Computed values

Task: estimate the r²SCAN result for the H–Li complex (H_i–Li_Ga) in beta-Ga2O3 [No. 12] (4-fold O-coordinated Ga site, mean distance 1.84 Å, total magnetic moment 1 μB for q = 0 and 0 μB for q = -1) (remark: the host also self-traps holes; such energies were too low in their lab check).
Answer: E_abs for hole photoemission to the valence band from q = 0 (vertical) 1.75 eV

Q: What does HSE06 ΔSCF on r2SCAN geometries give for the Sr–Cl complex (Sr_Zr–Cl_O) in monoclinic ZrO2 [No. 14] (charge +3, on the O site with 3 Zr at 2.05 to 2.16 Å, atom: O with 1 Cl at 1.71 Å, 2 Zr at 2.17 to 2.39 Å and 1 Sr at 2.36 Å, 1.7 Å from the defect) (remark: such values missed their lab check)?
A: The O 1s XPS chemical shift vs. the equivalent site in the defect-free crystal is 2.54 eV and the O 1s binding energy minus its site-averaged value in the defect-free lattice is 2.29 eV.